## BaZnGe in P63/mmc, r2SCAN structure
r²SCAN + spin-orbit coupling results
(ρ₀λ)_a, constant mean free path: 57.2 ×10⁻¹⁶ Ω m²
(ρ₀λ)_c, constant mean free path: 140 ×10⁻¹⁶ Ω m²
product of bulk resistivity and electron mean free path ρ_0λ (constant λ, conductivity averaged over directions): 71.3 ×10⁻¹⁶ Ω m²

## Li₂CuAs in P6₃/mmc, geometry optimized at the r²SCAN level
GGA-PBEsol results
(ρ₀λ)_a, constant mean free path: 37.5 ×10⁻¹⁶ Ω m²
(ρ₀λ)_c, constant mean free path: 128 ×10⁻¹⁶ Ω m²
product of bulk resistivity and electron mean free path ρ_0λ (constant λ, conductivity averaged over directions): 49.1 ×10⁻¹⁶ Ω m²

## hexagonal Ta₂N in P3̄1m, geometry optimized at the r²SCAN level
r²SCAN results
(ρ₀λ)_a, constant mean free path: 24.0 ×10⁻¹⁶ Ω m²
(ρ₀λ)_c, constant mean free path: 10.3 ×10⁻¹⁶ Ω m²
product of bulk resistivity and electron mean free path ρ_0λ (constant λ, conductivity averaged over directions): 16.7 ×10⁻¹⁶ Ω m²

## Hf₃Ge₂ in P4/mbm, geometry optimized at the r²SCAN level
HSE results
(ρ₀λ)_a, constant mean free path: 18.6 ×10⁻¹⁶ Ω m²
(ρ₀λ)_c, constant mean free path: 13.4 ×10⁻¹⁶ Ω m²
product of bulk resistivity and electron mean free path ρ_0λ (constant λ, conductivity averaged over directions): 16.5 ×10⁻¹⁶ Ω m²

## Re₃B in Cmcm, r²SCAN geometry, a < c < b setting
r²SCAN + spin-orbit coupling results
(ρ₀λ)_a, constant mean free path: 7.62 ×10⁻¹⁶ Ω m²
product of bulk resistivity and electron mean free path for current along b, with constant mean free path: 19.2 ×10⁻¹⁶ Ω m²
(ρ₀λ)_c, constant mean free path: 9.33 ×10⁻¹⁶ Ω m²
product of bulk resistivity and electron mean free path ρ_0λ (constant λ, conductivity averaged over directions): 10.3 ×10⁻¹⁶ Ω m²

## Pd5ZnSe in P4/mmm, r2SCAN structure
r²SCAN results
(ρ₀λ)_a, constant mean free path: 34.5 ×10⁻¹⁶ Ω m²
(ρ₀λ)_c, constant mean free path: 21.8 ×10⁻¹⁶ Ω m²
product of bulk resistivity and electron mean free path ρ_0λ (constant λ, conductivity averaged over directions): 28.9 ×10⁻¹⁶ Ω m²

## rock salt ZrAs, geometry optimized at the r²SCAN level
LAK results
remark: the lattice has imaginary phonons at 295 K in one or more functionals
resistivity–mean free path product, constant-λ approximation: 10.3 ×10⁻¹⁶ Ω m²

## Os₄Al₁₃ in C2/m, structure optimized with r2SCAN, axes chosen so that a > c > b
r²SCAN results
product of bulk resistivity and electron mean free path ρ_0λ (constant λ, conductivity averaged over directions): 24.9 ×10⁻¹⁶ Ω m²

## MoPt2 in Immm, r2SCAN structure, axes a < b < c
HSE results
remark: the lattice has imaginary phonons at 295 K in one or more functionals
(ρ₀λ)_a, constant mean free path: 5.13 ×10⁻¹⁶ Ω m²
product of bulk resistivity and electron mean free path for current along b, with constant mean free path: 10.7 ×10⁻¹⁶ Ω m²
(ρ₀λ)_c, constant mean free path: 16.6 ×10⁻¹⁶ Ω m²
product of bulk resistivity and electron mean free path ρ_0λ (constant λ, conductivity averaged over directions): 8.61 ×10⁻¹⁶ Ω m²

## ZrNiGa in P6̄2m, geometry optimized at the r²SCAN level
r²SCAN results
(ρ₀λ)_a, constant mean free path: 224 ×10⁻¹⁶ Ω m²
(ρ₀λ)_c, constant mean free path: 9.06 ×10⁻¹⁶ Ω m²
product of bulk resistivity and electron mean free path ρ_0λ (constant λ, conductivity averaged over directions): 25.1 ×10⁻¹⁶ Ω m²

## NaCl-type YTe, geometry optimized at the r²SCAN level
GGA-PBEsol results
remark: without dispersion, so weakly bound layers or chains may lie too far apart; the lattice has imaginary phonons at 295 K in one or more functionals
resistivity–mean free path product, constant-λ approximation: 12.1 ×10⁻¹⁶ Ω m²

## orthorhombic PtSi in Pnma, DFT-r2SCAN optimised structure, b_0 < a_0 < c_0
r²SCAN + spin-orbit coupling results
remark: the lattice has imaginary phonons at 295 K in one or more functionals
(ρ₀λ)_a, constant mean free path: 15.1 ×10⁻¹⁶ Ω m²
product of bulk resistivity and electron mean free path for current along b, with constant mean free path: 18.4 ×10⁻¹⁶ Ω m²
(ρ₀λ)_c, constant mean free path: 18.9 ×10⁻¹⁶ Ω m²
product of bulk resistivity and electron mean free path ρ_0λ (constant λ, conductivity averaged over directions): 17.3 ×10⁻¹⁶ Ω m²